First-principles data

G0W0@ωB97X-D3(BJ)//ωB97X-D3(BJ) predicts that gaseous Ta(NtBu)Br2 (name: dibromo(tert-butylimido)tantalum) (remark: not checked against measurements) has a binding energy of occupied level 7 (counted from the highest, with levels of like energy grouped) of 12.5 eV, a binding energy of occupied level 8 (counted from the highest, with levels of like energy grouped) of 12.5 eV, a binding energy of occupied level 9 (counted from the highest, with levels of like energy grouped) of 12.7 eV, a binding energy of occupied level 10 (counted from the highest, with levels of like energy grouped) of 13.0 eV, a binding energy of occupied level 11 (counted from the highest, with levels of like energy grouped) of 13.3 eV and a binding energy of occupied level 12 (counted from the highest, with levels of like energy grouped) of 14.1 eV.
G0W0@ωB97X-D3(BJ)//ωB97X-D3(BJ) predicts that gaseous OsBr (name: osmium monobromide) (remark: not checked against measurements) has a binding energy of occupied level 7 (counted from the highest, with levels of like energy grouped) of 10.9 eV, a binding energy of occupied level 8 (counted from the highest, with levels of like energy grouped) of 12.0 eV, a binding energy of occupied level 9 (counted from the highest, with levels of like energy grouped) of 12.5 eV, a binding energy of occupied level 10 (counted from the highest, with levels of like energy grouped) of 13.0 eV and a binding energy of occupied level 11 (counted from the highest, with levels of like energy grouped) of 23.9 eV.
G0W0@ωB97X-D3(BJ)//ωB97X-D3(BJ) gives gaseous SiMe2(NHMe) (name: dimethyl(methylamido)silicon) (remark: not checked against measurements) a binding energy of occupied level 7 (counted from the highest, with levels of like energy grouped) of 13.7 eV, a binding energy of occupied level 8 (counted from the highest, with levels of like energy grouped) of 14.0 eV, a binding energy of occupied level 9 (counted from the highest, with levels of like energy grouped) of 14.5 eV, a binding energy of occupied level 10 (counted from the highest, with levels of like energy grouped) of 14.9 eV, a binding energy of occupied level 11 (counted from the highest, with levels of like energy grouped) of 15.5 eV and a binding energy of occupied level 12 (counted from the highest, with levels of like energy grouped) of 16.9 eV.
G0W0@ωB97X-D3(BJ)//ωB97X-D3(BJ) predicts that gaseous V(NtBu)H3 (name: (tert-butylimido)trihydridovanadium) (remark: not checked against measurements) has a binding energy of occupied level 7 (counted from the highest, with levels of like energy grouped) of 14.2 eV, a binding energy of occupied level 8 (counted from the highest, with levels of like energy grouped) of 15.6 eV, a binding energy of occupied level 9 (counted from the highest, with levels of like energy grouped) of 15.8 eV, a binding energy of occupied level 10 (counted from the highest, with levels of like energy grouped) of 18.0 eV, a binding energy of occupied level 11 (counted from the highest, with levels of like energy grouped) of 22.7 eV and a binding energy of occupied level 12 (counted from the highest, with levels of like energy grouped) of 23.3 eV.